Computed values

We ran optB88-vdW on neutral Va<sub>Si</sub> (site 2 of 2) in Sn<sub>5</sub>Ge<sub>5</sub>Si<sub>2</sub> (Cm) (36-site supercell, all Δμ = 0 relative to the elemental phases) (remark: doubtful: it includes the strain energy of another functional's geometry) and found that its formation energy is 0.2 eV.
When Rb2KRhCl6 (P-3m1) is calculated with rev-vdW-DF2, the theoretical smallest direct gap is 1.661 eV.